Computed values

Within SCAN, trigonal RaMnTeO6 in P312, No. 149 (P = 6 GPa) is found to have a volume per atom of 14.3 A^3/atom.